| crystal | symmetry | case | theory | remark | net magnetic moment μ [μ_B/atom] | measured |
|---|---|---|---|---|---|---|
| Mo2Se2Te4V | P3m1, no. 156 | - | LDA | - | 0.09 | - |
| Co2Nb | P6_3/mmc, no. 194 | under biaxial strain of -4.5% in the (10-10) plane | r2SCAN | - | 1.11 | - |
| CoFe2 | P-3m1, no. 164 | under biaxial strain of +1.2% in the (0001) plane | HSE06 | - | 2.54 | - |
| Co2FePt5 | Cmmm, no. 65 | - | r2SCAN | - | 1.17 | - |
| FeMn4Ni4Ru3Sn4 | P-43m, no. 215 | - | AM05 | - | 1.15 | - |
| Fe7Pt | Pmmm, no. 47 | - | HSE06 | - | 2.67 | - |
| Mn3Ni | P-4m2, no. 115 | - | PBEsol | - | 0.00 | - |
| gaspéite (CNiO3) | - | uniaxial strain ∥ [1-100]: +2% | PBEsol | not the ground state | 0.40 | - |
| Pt6Mn5Al | C2/m | - | HSE06 | not the ground state | 1.89 | - |
| Co5Ge | P-3m1 | at 2.5 GPa | PBEsol | - | 1.12 | - |
| Mn3Ni6PdPt2 | Pmm2, no. 25 | - | HSE06 | - | 1.44 | - |
| L21 FeGaNi2 | - | ↑↑↓↓ spin order | r2SCAN | - | 0.00 | FeGaNi2 (orthorhombic martensite): saturation moment per atom 0.792 μB (5 K) |
| F6MgMnRb2 | P4/mmm, no. 123 | under biaxial strain of +1.5% in the (001) plane, other dimensions fixed | PBEsol | not the ground state | 0.50 | - |
| BaLaFeTaO6 | I-4 | -2.4% uniaxial strain along [100], other dimensions held | r2SCAN-L | - | 0.40 | - |
| Co3Ni | I4/mmm, no. 139 | uniaxial strain ∥ [110]: +2% | MS-B86bl | - | 1.52 | - |
| K4NiO4 | C2/m, no. 12 | - | r2SCAN | - | 0.22 | - |
| La3Co7Pd2 | R-3m | on the lattice of La3Ir7Pd2 | optB88-vdW | - | 0.69 | - |
| CePt2Zn3 | P6/mmm, no. 191 | - | MS1 | - | 0.16 | - |
| Cu2MoCl6 | R-3 | +1.5% biaxial strain in the (0001) plane, other dimensions held | HSE06+D3(BJ) | - | 0.22 | - |
| Nb2FeCoNi2GaAl | Pmm2 | - | PBEsol | - | 0.21 | - |
| Cr2Se2Te2Ti | Cm, no. 8 | uniaxial strain ∥ [100]: -1.5% | HSE06 | - | 1.14 | - |
| Fe3Ni5 | R-3m, no. 166 | at 5 GPa | PBEsol | - | 1.31 | - |
| Co2InMnN | P4/mmm, no. 123 | - | r2SCAN | - | 1.05 | - |
| Ce2GeCl2 | P-3m1 | at 6 GPa | rev-vdW-DF2 | - | 0.35 | - |